We ran HSE06-D3(BJ)//r²SCAN+rVV10 on MoF6 adsorbed on a-Si2N2O (NH2: 1.7 nm⁻², OH: 3.4 nm⁻², NH: 3.4 nm⁻²) (1.18 nm² cell) (remark: not checked against measurements; includes a surface proton's move; one patch of a glass that a learned potential made; the slab has a lower form) and found that its molecular adsorption energy, E(surface + molecule) − E(surface) − E(molecule) is -1.21 eV. When tetrakis(dimethylamido)hafnium adsorbed on a full inhibitor layer of 3-hexyne (bound by hexyne → C6H9* + ½ H2; 2.8 per nm²), less one molecule per cell, on clean (100)-oriented TiN surface (1.78 nm² cell) is calculated with optB88-vdW//r²SCAN+rVV10 (remark: not checked against measurements; its electronic state is in doubt), the molecular adsorption energy, E(surface + molecule) − E(surface) − E(molecule) is -1.24 eV. We ran r²SCAN+rVV10 on tetrakis(dimethylamido)hafnium adsorbed on a full inhibitor layer of aniline (bound by aniline → C6H6N* + ½ H2; 1.9 per nm²), less one molecule per cell, on bare Ru(0001) (1.57 nm² cell) (remark: not checked against measurements) and found that its molecular adsorption energy, E(surface + molecule) − E(surface) − E(molecule) is -3.08 eV. We ran r²SCAN+rVV10 on tricarbonyl(trimethylenemethane)ruthenium adsorbed on a full inhibitor layer of butanethiol (bound by BuSH → C4H9S* + ½ H2; 5.9 per nm²) on clean (110) facet of Mo (1.54 nm² cell) (remark: not checked against measurements) and found that its molecular adsorption energy, E(surface + molecule) − E(surface) − E(molecule) is -0.38 eV.